First-principles data

Q: What does RPBE//rev-vdW-DF2 give for H$_{2}$ adsorbed on Ni-terminated δ-Ni$_{2}$Si(100) (axes b < a < c) precovered with 13.4 Si per nm² (lateral cell area: 1.05 nm²) (remark: the same calculation in rev-vdW-DF2 missed its lab check on clean surfaces)?
A: The binding energy to the surface (negative if bound) is 0.03 eV.

Q: What does rev-vdW-DF2 give for IrH(CO)$_{4}$ on NH/Ir(111) at a precoverage of 5.8 NH/nm² (lateral cell area: 1.03 nm²) (remark: this method missed its lab check on clean surfaces; the layer rearranges into a higher form than its reference, and a lower one may exist; an adsorbed state may be short-lived)?
A: The binding energy to the surface (negative if bound) is -2.71 eV.

Q: What does rev-vdW-DF2 give for Ti(CH3CH(CH3)O)4 adsorbed on Si-terminated C54-TiSi2(111) precovered with 4.4 I per nm² (lateral cell area: 1.82 nm²) (remark: this method missed its lab check on clean surfaces)?
A: The binding energy to the surface (negative if bound) is -0.76 eV.

Q: What does ωB97M-V//r²SCAN+rVV10 give for Pt(MeCp)Me3 adsorbed on amorphous HfO2 with 6.7 F per nm² (coverage 0.84 per nm², intact) (remark: not checked against measurements; one small patch, and a learned potential made the glass; the surface is metastable, as it has a lower form)?
A: The ΔE$_{ads}$ (negative means binding) is -1.25 eV.